{"compound": "Ba1 N3 Ta1", "space_group": "Cmcm, No. 63", "method": "PET-OMat-S (machine-learned potential)", "heat of formation [eV/atom]": -0.86}
{"compound": "Bi1 Na1 Te2", "space_group": "R3m, No. 160", "method": "DFT-r2SCAN", "heat of formation [eV/atom]": -0.62}
{"compound": "In1 S2 Y1", "space_group": "R-3m, No. 166", "method": "SOGGA", "heat of formation [eV/atom]": -1.38}
{"compound": "Ga2 H6 Ra1", "space_group": "R3m, No. 160", "method": "r2SCAN+SOC", "heat of formation [eV/atom]": -0.15}
{"compound": "Cs2CaCdBi2", "space_group": "P-4m2", "method": "PET-OMAD-S (machine-learned potential)", "heat of formation [eV/atom]": -0.58}
{"compound": "ordered Mg0.25Zn0.75Te", "space_group": "Pm, No. 6", "method": "r2SCAN+D3(BJ)-ATM", "heat of formation [eV/atom]": -0.65}
{"compound": "TaWSe2Te2", "space_group": "P3m1", "method": "MS-PBEl", "remark": "doubtful: it includes the strain energy of another functional's geometry", "heat of formation [eV/atom]": -0.37}
{"compound": "As2 Ga1 In5 Sb4", "space_group": "Cm, No. 8", "method": "optB88-vdW", "heat of formation [eV/atom]": -0.14}
{"compound": "Co1 Mn4 Pd1 Ta6", "space_group": "I4/mmm, No. 139", "method": "BLYP", "remark": "doubtful: it includes the strain energy of another functional's geometry", "heat of formation [eV/atom]": -0.15}
{"compound": "Cu1 Mo2 Rh1", "space_group": "Pmmm, No. 47", "method": "DFT (LDA)", "remark": "doubtful: it includes the strain energy of another functional's geometry", "heat of formation [eV/atom]": 0.01}
{"compound": "Hf1 Ru2 Sb1", "space_group": "P4/mmm, No. 123", "method": "MS2", "heat of formation [eV/atom]": -0.52}
{"compound": "PtGeS", "space_group": "Pca21", "method": "DFT-PBEsol", "heat of formation [eV/atom]": -0.68}
{"compound": "ordered YTe1.25Se0.75", "space_group": "Fmm2, No. 42", "method": "DFT-r2SCAN", "heat of formation [eV/atom]": -1.49}
{"compound": "Ba1 F4 Hg1", "space_group": "P4/mmm, No. 123", "method": "SevenNet-0 (machine-learned potential)", "heat of formation [eV/atom]": -2.57}
{"compound": "Ca1 H1 Mg1 P1", "space_group": "R-3m, No. 166", "method": "SevenNet-l3i5 (machine-learned potential)", "heat of formation [eV/atom]": -0.80}
{"compound": "Ge2 La1 Os2 Si4 Y1", "space_group": "Amm2, No. 38", "method": "DFT-HSE06", "heat of formation [eV/atom]": -0.65}